When gaseous SnH2(CF3)⁺ (singlet, cation of: dihydrido(trifluoromethyl)tin) is calculated with ωB97X-D3(BJ), the Hirshfeld atomic charge of Sn is 0.92 e, the partial charge per H atom (Hirshfeld) is 0.02 e and the net Hirshfeld charge on the CF3 ligand is 0.05 e.

We ran ωB97X-D3(BJ) on gaseous SnMe3(NMe2)⁺ (doublet, cation of: (dimethylamido)trimethyltin) and found that its Hirshfeld atomic charge of Sn is 0.63 e, its charge per CH3 ligand (Hirshfeld) is -0.03 e, its Hirshfeld charge of the dimethylamido group is 0.44 e, its net Hirshfeld spin population at the Sn site is 0.02, its Hirshfeld spin population per CH3 ligand is 0.01 and its spin population (Hirshfeld) on N(CH3)2 is 0.96.

When gaseous SnMe2Br (name: bromodimethyltin) is calculated with ωB97X-D3(BJ), the Hirshfeld atomic charge of Sn is 0.41 e, the charge per CH3 ligand (Hirshfeld) is -0.09 e, the Hirshfeld atomic charge of Br is -0.23 e, the net Hirshfeld spin population at the Sn site is 0.66, the Hirshfeld spin population per CH3 ligand is 0.12 and the net Hirshfeld spin population at the Br site is 0.09.

When gaseous SnCl3(OAc)⁻ (doublet, anion of: (acetato)trichlorotin) is calculated with ωB97X-D3(BJ), the Hirshfeld atomic charge of Sn is 0.41 e, the algebraically smallest Hirshfeld charge of an individual chlorine atom is -0.35 e, the highest Hirshfeld charge on any Cl atom is -0.32 e, the Hirshfeld charge on the acetato ligand is -0.38 e, the net Hirshfeld spin population at the Sn site is 0.46 and the minimum Hirshfeld spin population on any Cl atom is 0.09.

We ran ωB97X-D3(BJ) on gaseous SnH2(NMe2)2 (name: bis(dimethylamido)dihydridotin) and found that its Hirshfeld atomic charge of Sn is 0.52 e, its net Hirshfeld charge on each monatomic H ligand of the central Sn is -0.09 e and its net Hirshfeld charge of each dimethylamido group is -0.17 e.

When gaseous SnCl3(NHtBu)⁺ (doublet, cation of: (tert-butylamido)trichlorotin) is calculated with ωB97X-D3(BJ) (remark: the ion is at best metastable), the Hirshfeld atomic charge of Sn is 0.66 e, the partial charge per Cl atom (Hirshfeld) is -0.07 e, the Hirshfeld charge on the tert-butylamido ligand is 0.54 e, the net Hirshfeld spin population at the Sn site is 0.03, the Hirshfeld spin population on each Cl atom is 0.00 and the Hirshfeld spin population on the tert-butylamido ligand is 0.96.

We ran ωB97X-D3(BJ) on gaseous SnMe3I (name: iodotrimethyltin) and found that its Hirshfeld atomic charge of Sn is 0.48 e, its charge per CH3 ligand (Hirshfeld) is -0.09 e and its Hirshfeld atomic charge of I is -0.20 e.

When gaseous SnH2I (name: dihydridoiodotin) is calculated with ωB97X-D3(BJ), the Hirshfeld atomic charge of Sn is 0.29 e, the partial charge per H atom (Hirshfeld) is -0.07 e, the Hirshfeld atomic charge of I is -0.14 e, the net Hirshfeld spin population at the Sn site is 0.71, the Hirshfeld spin population on each H atom is 0.08 and the net Hirshfeld spin population at the I site is 0.13.